First-principles data

When rhombohedral BiAlO3 (space group R3c, rhombohedral) is calculated with WC, the calculated band gap is 2.9 eV.

We ran M11-L on Mo2ReS4Se2 (space group Cm, monoclinic) (external pressure of 4 GPa) and found that its calculated band gap is 0.0 eV.

We ran HSE06+D3 on C6H8O5 (space group P2/c, monoclinic) (external pressure of 4 GPa) and found that its calculated band gap is 3.6 eV.

We ran MS1 on Be2SnPbAs4 (space group I-4, tetragonal) (external pressure of 4 GPa) and found that its calculated band gap is 0.2 eV.

We ran MS-B86bl on Ta7Mo (space group Pmmm, orthorhombic) and found that its calculated band gap is 0.0 eV.

We ran BEEF-vdW on Pb6STe5 (space group C2/m, monoclinic) and found that its calculated band gap is 0.7 eV.

When AgInSeS (space group R3m, rhombohedral) is calculated with HSE06, the calculated band gap is 0.6 eV.

When NaLiSc2S4 (space group P3m1) is calculated with evGW0@r2SCAN, the calculated band gap is 3.5 eV.

When Sc2W2BC2 (space group P1, triclinic) (+1.6% isotropic strain within the (001) plane) is calculated with HSE03, the calculated band gap is 0.0 eV.

When HfPt2S2Se4 (space group Cm, monoclinic) is calculated with rev-vdW-DF2, the calculated band gap is 0.5 eV.

When Hf3VTe8 (space group R-3m, rhombohedral) is calculated with HSE06+D3(BJ), the calculated band gap is 0.0 eV.

When Sr3AsClBr2 (space group P4/mmm) (+1% biaxial strain in the (001) plane, other dimensions held) is calculated with LC-ωPBE, the calculated band gap is 7.1 eV.